Compound & Symmetry & Method & Result \\
\hline
MgNb$_2$Se$_4$ & #12 & r2SCAN & C$_{44}$ 54.7 GPa; C$_{55}$ 40.1 GPa; C$_{66}$ 24.7 GPa; C$_{15}$ -6.4 GPa; C$_{25}$ 5.7 GPa; C$_{35}$ -7.4 GPa \\
CaMg$_2$Sn$_3$ & #65 & r2SCAN & C$_{44}$ 16.9 GPa; C$_{55}$ 17.4 GPa; C$_{66}$ 26.6 GPa \\
K$_6$MgNa$_{14}$Tl$_{18}$ & #200 & r2SCAN & C$_{11}$ 37.1 GPa; C$_{12}$ 9.9 GPa; C$_{44}$ 14.7 GPa \\
AsFeP & #14 & r2SCAN & C$_{46}$ -0.3 GPa \\
wurtzite Ge$_{0.5}$Si$_{0.5}$ & - & r2SCAN & C$_{11}$ 179 GPa; C$_{12}$ 44.4 GPa; C$_{13}$ 26.4 GPa; C$_{33}$ 205 GPa; C$_{44}$ 50.9 GPa \\
CuPtZn$_3$ & #15 & r2SCAN & C$_{11}$ 222 GPa; C$_{12}$ 118 GPa; C$_{13}$ 110 GPa; C$_{22}$ 226 GPa; C$_{23}$ 97.2 GPa; C$_{33}$ 244 GPa \\
Ba$_2$O$_{24}$Ti$_{11}$ & #1 & r2SCAN & C$_{24}$ -4.2 GPa; C$_{25}$ -1.0 GPa; C$_{26}$ 0.3 GPa; C$_{34}$ 16.7 GPa; C$_{35}$ 17.9 GPa; C$_{36}$ 13.4 GPa \\
Ba$_{12}$Pd$_6$Sn & #204 & r2SCAN & C$_{11}$ 37.2 GPa; C$_{12}$ 9.0 GPa; C$_{44}$ 8.7 GPa \\